Simulation summary

r2SCAN meta-GGA predicts that BiIn2O3F3 (100) in P-1 has a surface formation energy of 0.72 J/m².